optPBE-vdW gives orthorhombic Ac1 Ba2 I2 La1 O4 [Amm2, #38] a formation energy per atom of -3.09 eV/atom.
DFT (LDA) gives trigonal F6 Li2 Te1 [P312, #149] a formation energy per atom of -2.63 eV/atom.
DFT-PBEsol gives tetragonal Nb1 Ta4 Te4 [I4/m, #87] a formation energy per atom of -0.21 eV/atom.
DFT (LDA) predicts that tetragonal Mg1 Mo2 Si2 [P4/mbm, #127] (remark: doubtful: it includes the strain energy of another functional's geometry) has a formation energy per atom of -0.37 eV/atom.
optPBE-vdW gives tetragonal La1 Ru1 Sn3 [I4mm, #107] (remark: doubtful: it includes the strain energy of another functional's geometry) a formation energy per atom of -0.45 eV/atom.
vdW-DF predicts that triclinic Ag3 In1 La3 [P-1, #2] (remark: doubtful: it includes the strain energy of another functional's geometry) has a formation energy per atom of -0.28 eV/atom.
DFT-PBEsol predicts that tetragonal Ga3 Nb4 V1 [I4/mcm, #140] has a formation energy per atom of -0.36 eV/atom.
DFT-HSE06 gives orthorhombic Ga2 In1 Sb3 [Cmc2_1, #36] a formation energy per atom of -0.22 eV/atom.
PET-MAD-S 1.6 (machine-learned potential) predicts that monoclinic Hf2 Si4 Ta3 [P2_1/c, #14] has a formation energy per atom of -0.80 eV/atom.
vdW-DF3-opt2 predicts that LaIrAl2 [R3m] (remark: doubtful: it includes the strain energy of another functional's geometry) has a formation energy per atom of -0.70 eV/atom.
PET-MAD-S 1.6+D3(BJ) (machine-learned potential) gives Po3Bi2 [R-3m] a formation energy per atom of -0.10 eV/atom.
DFT-HSE06 gives tetragonal Ca1 Ga5 Sc4 [P4/mmm, #123] (remark: doubtful: it includes the strain energy of another functional's geometry) a formation energy per atom of -0.58 eV/atom.
DFT-r2SCAN predicts that orthorhombic B4 Fe3 [Immm, #71] (remark: doubtful: it includes the strain energy of another functional's geometry) has a formation energy per atom of -0.14 eV/atom.
DFT-r2SCAN predicts that Nb6WIr [Amm2] has a formation energy per atom of -0.23 eV/atom.
DFT-HSE06 gives orthorhombic B2 N1 P1 [Pmc2_1, #26] a formation energy per atom of -0.39 eV/atom.
DFT-PBEsol predicts that rhombohedral C4 Mg1 N8 Zn3 [R-3m, #166] has a formation energy per atom of -0.19 eV/atom.